Computed values

Calculations on ordered Sn0.25Si0.75 (P-4m2, no. 115) (under uniaxial strain of +2.25% in the [110] direction) with GGA-PBE yield an average strain perpendicular to the loading direction of -0.610 %.

With GGA-PBEsol, we obtain for In5GaP6 (P-4m2) (+2% uniaxial strain along [001]) an average strain perpendicular to the loading direction of -0.675 %.

Calculations on NiAs-type manganese selenide (P63/mmc, no. 194) (under uniaxial strain of -0.5% in the [1-100] direction) with GGA-PBE yield an average strain perpendicular to the loading direction of 0.131 %.

With GGA-PBEsol, we obtain for δ′-niobium nitride (under uniaxial strain of +2.4% in the [0001] direction) an average strain perpendicular to the loading direction of -0.490 %.

Calculations on anatase titanium dioxide (under uniaxial strain of -1.2% in the [001] direction) with GGA-PBEsol yield an average strain perpendicular to the loading direction of 0.349 %.

Calculations on ordered Hf0.5Zr0.5NiSn (R3m, no. 160) (under uniaxial strain of +2% in the [0001] direction) with LDA yield an average strain perpendicular to the loading direction of -0.530 %.

With r²SCAN, we obtain for glaserite-type K1.5Na0.5SeO4 (under uniaxial strain of -1.5% in the [1-100] direction) an average strain perpendicular to the loading direction of 0.352 %.

With r²SCAN, we obtain for SrCu2Ga intermetallic (R-3m, no. 166) (under uniaxial strain of +0.5% in the [0001] direction) an average strain perpendicular to the loading direction of -0.037 %.

Calculations on the lead zirconium niobium oxide Pb2ZrNbO6 (P4/mmm, no. 123) (under uniaxial strain of +1% in the [001] direction) with GGA-PBEsol yield an average strain perpendicular to the loading direction of -0.234 %.

With GGA-PBEsol, we obtain for ordered CuGa0.5Al0.5O2 (P-3m1, no. 164) (under uniaxial strain of +1% in the [11-20] direction) an average strain perpendicular to the loading direction of -0.197 %.

With GGA-PBE, we obtain for ordered Sn0.5Ge0.5 (P63mc, no. 186) (under uniaxial strain of -0.8% in the [11-20] direction) an average strain perpendicular to the loading direction of 0.184 %.

With r²SCAN, we obtain for ZrHfCN (P3m1, no. 156) (under uniaxial strain of +2.4% in the [1-100] direction) an average strain perpendicular to the loading direction of -0.467 %.

Calculations on the hafnium niobium aluminum carbide Hf3Nb3Al2C4 (P-3m1, no. 164) (under uniaxial strain of -0.75% in the [0001] direction) with GGA-PBE yield an average strain perpendicular to the loading direction of 0.165 %.

Calculations on Zr3GeO8 (I-42m, no. 121) (under uniaxial strain of +1% in the [110] direction) with GGA-PBE yield an average strain perpendicular to the loading direction of -0.307 %.

With GGA-PBE, we obtain for wurtzite GaN (P63mc) (-1% uniaxial strain along [1-100]) an average strain perpendicular to the loading direction of 0.235 %.

With GGA-PBE, we obtain for SrIn2 intermetallic (P63/mmc, no. 194) (under uniaxial strain of -1% in the [1-100] direction) an average strain perpendicular to the loading direction of 0.267 %.

With PBE+D3(BJ), we obtain for WSSe (P-3m1, no. 164) (under uniaxial strain of +2% in the [11-20] direction) an average strain perpendicular to the loading direction of -0.339 %.

Calculations on Li3Ag3PAs (P3m1) (+0.5% uniaxial strain along [0001]) with GGA-PBEsol yield an average strain perpendicular to the loading direction of -0.066 %.

Calculations on ordered AlP0.25As0.375Sb0.375 (P3m1, no. 156) (under uniaxial strain of +1.2% in the [0001] direction) with r²SCAN yield an average strain perpendicular to the loading direction of -0.224 %.

Calculations on 2H-WS2 (P63/mmc) (-0.75% uniaxial strain along [11-20]) with r²SCAN+D3(BJ) yield an average strain perpendicular to the loading direction of 0.137 %.

With GGA-PBE, we obtain for ordered HgSe0.5Te0.5 (R3m, no. 160) (under uniaxial strain of +2% in the [0001] direction) an average strain perpendicular to the loading direction of -0.564 %.

Calculations on ZnCd2S2Se (P3m1, no. 156) (under uniaxial strain of +3.6% in the [11-20] direction) with GGA-PBE yield an average strain perpendicular to the loading direction of -1.193 %.

Calculations on the niobium tungsten oxide NbW3O8 (Cmmm, no. 65) (under uniaxial strain of +1.5% in the [001] direction) with GGA-PBEsol (remark: doubtful: the cells may differ in a second way, such as a distortion that only some of them made, so their differences needn't come from the stated change) yield an average strain perpendicular to the loading direction of -0.483 %.

Calculations on Hg2Cd4SSe5 (P3m1, no. 156) (under uniaxial strain of -0.5% in the [0001] direction) with r²SCAN yield an average strain perpendicular to the loading direction of 0.159 %.

Calculations on the indium gallium oxide InGaO3 (R-3, no. 148) (under uniaxial strain of -0.8% in the [1-100] direction) with GGA-PBE (remark: doubtful) yield an average strain perpendicular to the loading direction of 0.267 %.

With GGA-PBEsol, we obtain for the scandium indium aluminum oxide ScIn2AlO6 (R3, no. 146) (under uniaxial strain of +2% in the [0001] direction) an average strain perpendicular to the loading direction of -0.449 %.

Calculations on Mo2Hf2CN3 (P-6m2, no. 187) (under uniaxial strain of -1.5% in the [11-20] direction) with GGA-PBEsol yield an average strain perpendicular to the loading direction of 0.337 %.

With GGA-PBE, we obtain for ordered Cd0.5Hg0.5Se (P3m1, no. 156) (under uniaxial strain of -1.5% in the [1-100] direction) an average strain perpendicular to the loading direction of 0.530 %.

Calculations on NiHI (P63/mmc, no. 194) (under uniaxial strain of +0.75% in the [0001] direction) with GGA-PBE yield an average strain perpendicular to the loading direction of -0.096 %.

With GGA-PBEsol, we obtain for LaAgO2 (R-3m) (-1% uniaxial strain along [0001]) an average strain perpendicular to the loading direction of 0.339 %.

With GGA-PBEsol, we obtain for the magnesium cadmium zinc selenide Mg2Cd4ZnSe7 (R3m, no. 160) (under uniaxial strain of +1% in the [0001] direction) an average strain perpendicular to the loading direction of -0.306 %.

With GGA-PBE, we obtain for GaTa2C MAX phase (under uniaxial strain of -1% in the [0001] direction) an average strain perpendicular to the loading direction of 0.361 %.